Computed values

- monoclinic RbLiTiF6 [P21/c]: r²SCAN bulk modulus B 26 GPa